2H delafossite CuAlO2, (10-10) facet, film 4.9 angstroms in thickness by HSE06 hybrid DFT → mean nearest-neighbor separation 1.833 angstrom, distance between the top and bottom atomic planes of the slab 4.224 angstrom, minimum atomic pair distance r_min 1.801 angstrom
rhombohedral As3 P12 Sb1 in #160 by rev-vdW-DF2 → average DOS within approximately ±0.4 eV of the Fermi level 0.210 states/eV per atom, mixing energy relative to AsP3 and SbP3 in the R3m structure 3.971 meV per atom
tetragonal Ba3 Cu2 O6 in #139, (101) facet, film 7.7 angstroms in thickness by MACE-MPA-0 (machine-learned potential) → surface formation energy 0.7 J/m2
antiferrodistortive SrTiO3, substitutional Pb on the Sr site (Pb_Sr), 1 out of 8 by r2SCAN meta-GGA → a-axis length 5.524 angstrom, lattice constant c 7.834 angstrom, mean dopant–neighbour distance over the 12 closest atoms 2.787 angstrom, atomic volume change ΔΩ/Ω_0 0.295 %
scheelite-type RbO4I by HSE06 hybrid DFT → a-axis length 6.003 angstrom, lattice constant c 13.13 angstrom, volumetric mass density 3.878 g/cm3, mean nearest-neighbor separation 1.961 angstrom, minimum atomic pair distance r_min 1.760 angstrom; vs measured: a = 5.92, c = 13.05 Å (scheelite type), density = 3.92 g/cm³
rhombohedral Ga3 Hf1 Zn3 in #166, substitutional Sn on the Ga site (Sn_Ga), 1 out of 12 by r2SCAN meta-GGA → average DOS within approximately ±0.4 eV of the Fermi level 0.235 states/eV per atom
rhombohedral Ce1 Cs1 S2 in #166 by DFT (PBEsol) → a-axis length 4.180 angstrom, lattice constant c 23.81 angstrom; vs measured: a = 4.262, c = 23.99 Å (α-NaFeO2 type, X-ray diffraction)
rhombohedral Ca1 N8 Na3 Ta4 in #166 by r2SCAN meta-GGA → average DOS within approximately ±0.4 eV of the Fermi level 0.190 states/eV per atom, mixing energy relative to CaTaN2 and NaTaN2 in the R-3m structure -6.926 meV per atom
MgSc2Zn in P4/mmm by DFT-LDA → average DOS within approximately ±0.4 eV of the Fermi level 0.973 states/eV per atom
monoclinic Cd1 Mg2 Se4 Zn1 in #8, (010) facet, film 10.4 angstroms in thickness by mBEEF → IP 6.5 eV
Sc3Ag4Ge2 in P31m, neutral Ge vacancy, 27-atom cell by OFR2 → average DOS within approximately ±0.4 eV of the Fermi level 0.526 states/eV per atom
orthorhombic PdSe2 in Pbca, Hf substituting for Pd, 1 in 8 by SevenNet-l3i5 (machine-learned potential) → energy of substitution -1.8 eV
monoclinic As3 Be2 N1 Si2 in #5 by evGW@r2SCAN → calculated bandgap energy 1.5 eV
monoclinic C1 Mg2 Y6 in #12, (110) facet, film 11.4 angstroms in thickness by DFT (PBEsol) → electron work function 3.7 eV
monoclinic Co2 Ni4 Pt3 in #12, (100) facet, film 10.4 angstroms in thickness by r2SCAN+rVV10 → average DOS within approximately ±0.2 eV of the Fermi level 0.828 states/eV per atom, spin polarization P close to the Fermi level -67.20 %, maximum local spin moment 2.231 Bohr magnetons
monoclinic Ag1 Cu6 Ni1 in #6 by HSE06 hybrid DFT → average DOS within approximately ±0.4 eV of the Fermi level 0.258 states/eV per atom
orthorhombic Br2 Yb1 in #61, (010) facet, film 13.5 angstroms in thickness by HLE17 (remark: 4f levels left out) → electron affinity 4.6 eV
hexagonal Bi1 Cu3 Sn2 in #194, substitutional Ge on the Sn site (Ge_Sn), 1 out of 12 by HSE06 hybrid DFT → average DOS within approximately ±0.4 eV of the Fermi level 0.349 states/eV per atom
RbAgI2 in I-4m2, neutral Rb vacancy, 36-atom cell, from the pure elements by DFT (PBEsol) → defect formation enthalpy ΔH_f 3.3 eV
orthorhombic Ba1 S3 Te1 in #62, (001) facet, film 11.0 angstroms in thickness by HSE06 hybrid DFT → calculated bandgap energy 2.8 eV
monoclinic As1 In6 N5 in #8, neutral As-on-N antisite (As_N) (site 2 of 3), 36 atoms per supercell, pure elements as reference by DFT (PBEsol) → defect formation enthalpy ΔH_f 1.0 eV
cubic Al4 Co8 Nb1 Ti3 in #221 by AM05 → average DOS within approximately ±0.4 eV of the Fermi level 0.703 states/eV per atom, spin polarization P close to the Fermi level 22.58 %, maximum local spin moment 0.592 Bohr magnetons
SrFeO2Cl in C2/m, neutral H interstitial, 30-atom cell, from the pure elements by DFT (PBEsol) (remark: not the ground state) → defect formation enthalpy ΔH_f -0.1 eV
Al5As3Se3 in Pm, neutral Se vacancy (2-fold site), 33-atom cell, from the pure elements by rMS-RPBEl (remark: doubtful: it includes the strain energy of another functional's geometry) → defect formation enthalpy ΔH_f 2.1 eV